DFT results

According to HSE06-D3(BJ)//r2SCAN+rVV10, the reaction SiHCl* → SiH* + Cl* (decomposition of an adsorbed fragment; the group's Cl moves to a surface Ge atom that is three or more bonds from its site) bridging neighbouring atoms of two dimers in one row (Ge and Ge) on otherwise clean 1 ML Ge/Si(001)-(2×1) (2.36 nm² cell) (remark: r2SCAN+rVV10 missed its lab check on barriers; a state with two lone dangling bonds may have a lower, spin-polarized form) has an E_a from the start of the path of 1.05 eV and an activation energy for the back reaction of 0.75 eV.

At the r2SCAN+rVV10 level, the reaction N-H* + AlMe2(OiPr) → N-AlMe(OiPr)* + CH4 (first ligand exchange) on 2×1-reconstructed silicon (100) surface with each dimer capped by one NH2 and one H, every NH2 at the same end along the row (1.18 nm² cell) (remark: this method missed its lab check on barriers) shows an intrinsic activation energy (adsorbed state to transition state) of 1.11 eV, an E_TS relative to the separated reactants of -0.50 eV and a ΔE‡_rev (adsorbed products → TS) of 1.12 eV.

According to optB88-vdW//r2SCAN+rVV10, the reaction O-H* + SiMe2(NMe2)2 → O-SiMe2(NMe2)* + HNMe2 (SiMe2(NMe2)2 = bis(dimethylamino)dimethylsilane) on amorphous HfO2 with 6.7 OH per 100 Å² of surface (1.19 nm² cell) (remark: r2SCAN+rVV10 missed its lab check on barriers; one patch of a glass that a learned potential made) has a barrier height measured from the adsorbed state of 0.65 eV and a TS energy relative to separated reactants of -0.61 eV.

At the RPBE//r2SCAN+rVV10 level, the reaction SiH4(g) → SiH3* + H* (dissociative adsorption; SiH3 goes to the Ga adatom and H to the Ga rest atom) at an adatom and the nearest rest atom (bare Ga and bare Ga) on clean GaN(0001)-(2×2) surface with Ga adatoms (1.05 nm² cell) (remark: r2SCAN+rVV10 missed its lab check on barriers; other bonds change too) shows a ΔE‡ (from the adsorbed state) of 0.29 eV, a transition state energy with respect to the isolated reactants of 0.40 eV and a maximum uphill energy along the reaction pathway, from any state to any later one of 0.40 eV.